DFT (r2SCAN) predicts that Ba2Sr2Se3Te (#47) (+2% biaxial strain in the (001) plane, other dimensions held) (remark: doubtful) has a conduction-band effective mass of 0.41 m₀.